Computed values

Pnma GeS(100) on C2/c CaAl4O7(100) by r2SCAN+rVV10 => work of separation 0.502 J/m², shortest distance across 1.88 Å, interface dipole 1.52 eV
Ge(110) [Fd$\bar{3}$m] with a CaF$_2$(110) [Fm$\bar{3}$m] overlayer, lattice match 2 by r2SCAN+rVV10 with HSE06 band edges => valence offset (film less substrate) -6.57 eV, conduction offset (film less substrate) 2.26 eV
PbTe(100) [Fm$\bar{3}$m] covered by CaTe(100) [Fm$\bar{3}$m], lattice match 2 by r2SCAN+rVV10 => work of separation 0.370 J/m², shortest distance across 3.33 Å, interface dipole -0.216 eV
Rb$_2$Se(111) [Fm$\bar{3}$m] with a PbF$_2$(111) [Fm$\bar{3}$m] overlayer by r2SCAN+rVV10 with HSE06 band edges => valence offset (film less substrate) -2.30 eV, conduction offset (film less substrate) 0.500 eV
CaMg$_2$As$_2$(10$\bar{1}$1) [P$\bar{3}$m1] covered by BeTe(110) [F$\bar{4}$3m] by r2SCAN+rVV10 => work of separation 0.271 J/m², shortest distance across 2.36 Å, interface dipole 0.335 eV
Pnma NiGe(101) on Fm-3m CdF2(111) by r2SCAN+rVV10 (remark: this method failed a lab check: work of separation) => work of separation 0.779 J/m²
LaPt3 (Pm-3m) by r2SCAN => shear modulus 49 GPa, Young's modulus 134 GPa
film of Pt(110) [Fm$\bar{3}$m] on SrTa$_2$O$_6$(100) [Pnma] by r2SCAN+rVV10 with HSE06 band edges (remark: this method failed a lab check: a barrier's change between two metals on one substrate) => electron barrier 1.55 eV, hole barrier 3.26 eV